Computed values

formula  space group  system  functional  remark  result
In$_{2}$O$_{3}$ with an amorphous structure  -  In atom (bonded to 6 O; 2.86 Å from the defect) at interstitial H (charge -1; as a hydroxyl; nearest metals In at 2.6 Å, In at 2.7 Å, In at 2.8 Å, In at 2.8 Å and In at 2.9 Å)  HSE06 on r2SCAN geometries  such values missed their lab check, which had only other elements; a learned potential made the glass; metals trap two of the electrons, and in HSE06 such forms are almost never as stable as charge +1; includes a lasting rearrangement of the glass  ¹¹⁵In quadrupolar coupling constant C_Q -106 MHz
low-density a-SiO$_{2}$  -  one NO molecule  r2SCAN+rVV10  not checked against measurements; the glass is a bond-switching model; the search can miss sites where the gas takes an electron or reacts  dissolution energy at the most favourable site (referenced to the free gas, negative for binding, 5-cell median) -0.31 eV; zero-point-corrected solution energy at the lowest-energy site (gas-phase reference, negative when bound, median over 5 cells) -0.29 eV
HfO$_{2}$-covered Si(001)  -  Si dangling bond (backed by two Si and one O) with Sb in place of the Si (charge 0; 0.1 Å into the Si from the interface; nearest its centre are Sb at 0.0 Å, O at 2.0 Å and Si at 2.6 Å) in a stack  PBEsol on HSE06 geometries  atoms' shifts narrowly missed their lab check; one small model of the interface  defect-induced O 1s core-level binding-energy shift without final-state effects, for an individual atom 2.0 Å from the defect centre -0.32 eV; defect-induced initial-state Si 2p binding-energy shift for one atom 2.6 Å from the defect center (lower-valued of 2 site types at that distance) 0.14 eV; initial-state contribution to the defect-induced Si 2p binding-energy shift ΔE$_{B}$ of an individual atom 2.6 Å from the defect center (algebraically higher of 2 distinct shifts at that distance) 0.21 eV; defect-induced O 1s core-level binding-energy shift without final-state effects, for an individual atom 3.2 Å from the defect centre 0.03 eV; defect-induced Si 2p core-level binding-energy shift without final-state effects, for an individual atom 3.5 Å from the defect centre -0.18 eV; defect-induced O 1s BE shift without final-state effects (mean of 2 atoms 3.5 Å from the defect center) 0.03 eV
Al2Sc  Fd-3m  free-standing 1.69 nm thick (110) film, 13 atomic layers, both faces Al-terminated, 300 K, current along [1-10]  PBEsol on rescaled r2SCAN geometries  not checked against measurements  ballistic Landauer conductance per width 9.32 G₀/nm; Sharvin conductance per unit area 0.428 ×10¹⁵ S/m²; ballistic conductance per area normalized to the bulk value 0.786; conductivity relative to bulk at the same constant relaxation time 0.625
w-AlN  -  complex of substitutional Y on the Al site and substitutional O on the N site (Y$_\text{Al}$–O$_\text{N}$), charge +1, atom: Y with 4 N at 2.14 to 2.87 Å and 1 O at 2.19 Å, part of the defect  PBEsol ΔSCF on r2SCAN geometries  such values missed their lab check, which had only other elements  Y 3d XPS chemical shift vs. Y on the Al site (q = 0) 1.06 eV
wurtzite ZnO  -  complex of a missing Zn atom and substitutional N on the O site (v$_\text{Zn}$–N$_\text{O}$), net spin 1 μB at charge 0 and 2 μB at charge -1, in a metastable form at charge 0  r2SCAN  one charge is never the lowest (negative U); may be a broken-symmetry spin state; such energies were too low in their lab check  vertical optical emission energy, conduction band to defect, charge 0 before capture 0.82 eV; vertical optical transition energy for hole ionization at q = 0 0.44 eV
As dangling bond, one As, one Ga and one In backbond, near the Al$_{2}$O$_{3}$/In$_{0.5}$Ga$_{0.5}$As(001) interface with As-terminated In$_{0.5}$Ga$_{0.5}$As  -  1.3 Å into the In0.5Ga0.5As from interface 1, the upper As-terminated (001) face of In0.5Ga0.5As against Al2O3, total charge 0, reaction: among the atoms of As-H + HCl, a step that breaks As-H and As-H and forms H-H  HISS  one path at one site in one model; a more direct path may be much lower; a lower spin state wasn't relaxed; not checked against measurements  activation energy of the forward reaction 2.03 eV; reverse barrier 0.97 eV
Mo–O bond cleavage in MoO$_{2}$(OH)-OMoO$_{2}$OH (a cluster model of MoO$_{3}$) by F⁻ in aqueous solution  -  3 further explicit waters, etchant at 1 mol/L, a path on which the metal first binds the new group  DLPNO-CCSD(T)/CBS//B3LYP-D4 plus ωB97M-V/SMD solvation  this method missed its lab check; the metal has fewer neighbors than in many solids, so may react far more easily than its film; the metal may hold too few waters; ωB97M-V's barriers on metals are below measured ones; forms with a further bridge, which can be much lower, were left out  ΔG‡ at 25 °C (maximum rise in G from the reactants or any prior minimum) 53.9 kJ mol⁻¹; log₁₀(k$_{TST}$/s⁻¹) per bond (25 °C, [etchant] = 1 M) 3.3
indium gallium oxide (amorphous, 1 In per 2 Ga)  -  O atom (bonded to 2 In and 2 Ga at 1.96 to 2.16 Å), defect-free, quenched sample 8  HSE06 on r2SCAN geometries  such values missed their lab check; a learned potential made the glass; the sign means little, as η is near 1  ¹⁷O NMR quadrupolar coupling parameter C_Q 1.68 MHz
CH$_{3}$O* → CH$_{3}$* + O* on θ-CuAl$_{2}$(101) (Al/Cu-terminated)  -  -  harmonic transition-state theory on optB88-vdW//rev-vdW-DF2  the same calculation in rev-vdW-DF2 missed its lab check on barriers  200 °C forward rate constant, log10(k/s⁻¹) -0.1; 300 °C forward rate constant, log10(k/s⁻¹) 2.3; 400 °C forward rate constant, log10(k/s⁻¹) 4.0; log10 of the reverse reaction rate per site in s⁻¹ at unit coverages and 300 °C -10.0
interstitial Nb in amorphous Ti$_{42}$Si$_{8}$N$_{50}$  -  relaxed from the largest voids, mean over sites  r2SCAN  a learned potential made the glass  Bader charge of Nb at its equilibrium site 1.41 e; atomic volume of Nb at its relaxed site from Bader analysis 14.3 Å³; atomic magnetic moment of Nb at a local energy minimum 0 μB; nearest-neighbour distance from Nb at its equilibrium position 2.09 angstrom
monoclinic HfO2  P21/c  vanadium (V, which isn't a vacancy) on Hf's site, charge -2, spin 3/2, about C1 symmetry, nucleus: O with 3 Hf at 2.09 to 2.21 Å and 1 V at 2.28 Å, 2.28 Å from the atom with the most spin  PBEsol on HSE06 geometries  -  Fermi contact hyperfine coupling a$_{iso}$ of ¹⁷O -1.73 MHz; uniaxial hyperfine constant b of the oxygen-17 nucleus (A∥ = a + 2b) 0.70 MHz; oxygen-17 quadrupole coupling constant (QCC) 0.41 MHz; site spin magnetisation (Voronoi-cell integration) 0.037 electrons
oxygen interstitial near the heterointerface of an amorphous HfO$_{2}$ film on amorphous SiO$_{2}$  -  6.0 Å into the amorphous HfO2 from interface 1, bonded to 2 O at charge +2, bonded to 3 Hf at charge -2, Fermi level at the VBM of amorphous HfO2, against O2 molecules  HISS  one site in one model; not checked against measurements  ΔE$_{f}$, charge state +2 -2.78 eV; ΔE$_{f}$, charge state +1 -1.01 eV; ΔE$_{f}$, charge state 0 0.87 eV
interstitial H near the interface of amorphous Al2O3 on ZnO(11-20)  -  1.9 Å into the amorphous Al2O3 from interface 1, bonded to 1 O at charge +1, bonded to 1 Al at charge -1  HSE06  one site in one model; this method missed its lab check  Fermi-contact term A$_{iso}$ for H-1, atom of highest spin density, q = 0 1034.8 MHz
MgO  Fm-3m  Al on Mg's site next to F on O's site, charge 0, atom: O with 1 Al at 1.92 Å and 5 Mg at 2.14 to 2.24 Å, 1.9 Å from the defect  HSE06 ΔSCF on r2SCAN geometries  such values missed their lab check  O 1s core-level shift (CLS) referenced to the ideal bulk crystal 0.44 eV
wurtzite AlN alloyed with Zn and Zr at 8.33% and 8.33% of the cation sites, respectively  -  (0001) film at +2% biaxial strain, one quasi-random Al40Zn4Zr4N48 cell, uniform polarization reversal through the layered hexagonal structure  LDA  not checked against measurements  ΔE$_{sw}$ (switching barrier) 199.7 meV per formula unit; reaction energy of polarization switching, E$_{final}$ − E$_{initial}$, without dopant rearrangement -2.2 meV per formula unit; switched charge density along c divided by two (P$_{s}$) 114.7 μC/cm²
gaseous Rh(C4H6)  -  name: (butadiene)rhodium  G0W0@ωB97X-D3(BJ)//ωB97X-D3(BJ)  not checked against measurements  electron binding energy of occupied level 13, numbered downward from the highest with degenerate levels taken together 14.9 eV; electron binding energy of occupied level 14, numbered downward from the highest with degenerate levels taken together 16.8 eV; electron binding energy of occupied level 15, numbered downward from the highest with degenerate levels taken together 17.7 eV; electron binding energy of occupied level 16, numbered downward from the highest with degenerate levels taken together 20.4 eV; electron binding energy of occupied level 17, numbered downward from the highest with degenerate levels taken together 23.0 eV; electron binding energy of occupied level 18, numbered downward from the highest with degenerate levels taken together 25.5 eV
amorphous indium gallium zinc oxide with an atomic ratio of In:Ga:Zn = 3:1:1  -  O atom (bonded to 4 In; 3.26 Å from the defect) at an O vacancy holding two H (charge 0; as two H on metals; the missing O was bonded to 4 In; nearest metals In at 2.1 Å, In at 2.2 Å, In at 2.4 Å, In at 2.6 Å and In at 3.8 Å)  LAK on r2SCAN geometries  such values missed their lab check; a learned potential made the glass; the structure isn't a minimum in HSE06  ¹⁷O NMR quadrupolar coupling parameter C_Q -1.88 MHz
ScAl7N8  Cm  Ca on Al's site, an ordered alloy, on the 2a site with 4 N neighbours at a mean 1.91 Å  HSE06  the host's gap may be too narrow; not checked against measurements  (0/1+) charge transition level above the VBM 0.45 eV; (0/1+) charge transition level below the CBM 4.90 eV; (1-/0) charge transition level above the VBM 1.04 eV; (1-/0) charge transition level below the CBM 4.31 eV
arsenic replacing one tantalum atom 0.9 Å below the nitrogen-terminated (10$\bar{1}$1) face of ε-phase TaN  -  As relaxes off the site  r2SCAN+rVV10 on rescaled rev-vdW-DF2 geometries  the same calculation in rev-vdW-DF2 missed its lab check on pure metals; metastable, as a structure with a displaced host atom lies lower  reaction energy of As-for-Ta substitution by AsH$_{3}$ gas, with 3/2 H$_{2}$(g) and solid Ta as by-products 1.88 eV; segregation energy relative to the equivalent site 3.3 Å below the surface (negative if this site is favored) -2.26 eV
4H-SiC  -  complex of a missing Si atom and substitutional Ge on the Si site (v$_\text{Si}$–Ge$_\text{Si}$), on the hexagonal site of Si and the hexagonal site of Si, net spin 3 μB at charge -1 and 2 μB at charge -2, in a metastable form at charge -2  HSE06 + one-dimensional multiphonon theory  the spin is unsure; the pair isn't bound at some charges; from an extrapolated curve; such values missed their lab check badly, and real capture can be far faster  direct multiphonon-emission cross section for conduction-band electron capture at 300 K, q = -1 3.4e-18 cm²; direct multiphonon-emission cross section for conduction-band electron capture at 150 K, q = -1 8.6e-19 cm²; direct multiphonon-emission cross section for conduction-band electron capture at 450 K, q = -1 7e-18 cm²; C$_{n}$ (300 K, direct multiphonon capture, defect charge q = -1 before capture) 6.7e-11 cm³/s; thermal activation energy of σ$_{n}$ near 300 K, electron capture at q = -1 0.05 eV
C  Fd$\bar{3}$m  divacancy (V2) (v$_\text{C}$–v$_\text{C}$), net spin 1 μB at charge +1 and 2 μB at charge 0  HSE06  the spin is unsure  (0/1+) charge transition level above the VBM 0.99 eV; (0/1+) charge transition level below the CBM 4.30 eV
the reaction PtCl2(CO)2* → PtCl2(CO)* + CO* on Si-terminated PtSi(011) (axes b < a < c) precovered with 2.5 H per nm²  -  1.58 nm² cell  optB88-vdW//rev-vdW-DF2  the same calculation in rev-vdW-DF2 missed its lab check on clean surfaces' barriers; a lower path, on which other bonds change too, may exist; the clean surface's value is doubtful  change in transition-state energy from the clean surface, with both energies relative to the gas 0.15 eV
N3≡Ga• dangling bond near the HfO$_{2}$/GaN(0001) interface  -  0.7 Å into the GaN from interface 1, the Ga face, (0001), of GaN against HfO2, total charge 0, reaction: Ga-H + H′2 → Ga-H′ + HH′  r2SCAN+rVV10 + transition-state theory with a kT/h prefactor  one path at one site in one model; not checked against measurements  log10 of the ZPE-corrected forward rate constant in s⁻¹ at 125 °C -5.7; log10 of the ZPE-corrected forward rate constant in s⁻¹ at 400 °C 2.1; log10 of the backward rate constant in s⁻¹, including ZPE correction, at 125 °C -5.7; log10 of the backward rate constant in s⁻¹, including ZPE correction, at 400 °C 2.1
amorphous-phase Nb$_{2}$O$_{5}$  -  one H2O molecule, at one cell's lowest site, centred 2.4 Å from the nearest atom of the undisturbed glass, closest contact H to O 1.64 Å  rev-vdW-DF2 on r2SCAN+rVV10 geometries  not checked against measurements; a learned potential made the glass; for the intact gas, which may also react with the glass  E(host + dissolved gas) − E(host) − E(free gas) -1.30 eV
amorphous indium gallium zinc oxide with an atomic ratio of In:Ga:Zn = 3:2:1  -  O atom (bonded to 2 In and 1 Zn at 1.98 to 2.12 Å), defect-free, quenched sample 5  HSE06 on r2SCAN geometries  such values missed their lab check; a learned potential made the glass  ¹⁷O NMR quadrupolar coupling parameter C_Q -4.06 MHz
reactant complex (RC) for the abstraction Al(C$_{2}$H$_{5}$)$_{3}$(g) + NH$_{2}$(g) → Al(CH$_{3}$CH)(C$_{2}$H$_{5}$)$_{2}$(g) + NH$_{3}$(g)  -  doublet  PBE0-D3(BJ)//ωB97X-D3(BJ)  not checked against measurements  ΔH_298 with respect to the isolated reactants -167.2 kJ mol⁻¹
reaction CoCp(CO)2* → Co(cyclo[CCHCHCHCH])(CO)2* + H* on Co/Si-terminated CoSi(100) precovered with 1.9 (Cp) per nm²  -  1.56 nm² cell  harmonic transition-state theory on optB88-vdW//rev-vdW-DF2  the same calculation in rev-vdW-DF2 missed its lab check on clean surfaces' barriers; may be too fast, as any rise to the separated fragments isn't counted  log10 of the unblocked reaction probability per gas-surface encounter at 300 °C (no blocking by the layer) 0.0
reaction Ru(EtCp)(dmpd)* → Ru(cyclo[C(CH2CH3)CCHCHCH])(dmpd)* + H* on Ru(10-15) precovered with 1.2 (EtCp) per nm²  -  1.69 nm² cell, dmpd: 2,4-dimethylpentadienyl  rev-vdW-DF2  -  C-H bond length in the transition state (breaking bond) 1.52 angstrom; magnitude of the TS imaginary frequency with the slab atoms held fixed 749 cm⁻¹; net charge on the adsorbate at the saddle point (Bader partitioning) -0.61 e; ΔE$_{ZPE}$‡ for the forward reaction -0.23 eV
the aqueous cleavage of the Hf-O bond of Hf(OH)3-OSi(OH)3 (a cluster model of a silicate of Hf) by H3PO4  -  3 further explicit waters, etchant at 1 mol/L, a path on which the metal first binds the new group  LC-ωPBE-D3(BJ)/SMD//B3LYP-D4  this method missed its lab check; includes the metal's uptake of water; the metal may hold too few waters; forms with a further bridge, which can be much lower, were left out  first transition-state free energy referenced to the reactants at infinite separation (hafnium–oxygen bond formation, 25 °C) -29.8 kJ mol⁻¹; ΔG of the product complex vs. separated reactants (25 °C) -67.7 kJ mol⁻¹
Cu at the Σ9 (114)[1-10] symmetric tilt grain boundary in fcc Ir  -  one solute atom per 1.25 nm²  r2SCAN  this method missed its lab check  solute binding energy at the most stable site relative to a substitutional site in bulk Ir, negative if bound -0.46 eV
Si$_{2}$H$_{6}$* + Cl* -> SiH$_{3}$SiH$_{2}$* + HCl* on Si/Ti-terminated C54 TiSi$_{2}$ (131) (lattice parameters a < b < c)  -  -  harmonic transition-state theory on optB88-vdW//rev-vdW-DF2  the same calculation in rev-vdW-DF2 missed its lab check on barriers; only an estimate, as no saddle converged; a reactant or product has no intact minimum  log10 of the forward reaction rate per site in s⁻¹ at unit coverages and 200 °C -10.6; log10 of the forward reaction rate per site in s⁻¹ at unit coverages and 300 °C -6.4; log10 of the forward reaction rate per site in s⁻¹ at unit coverages and 400 °C -3.4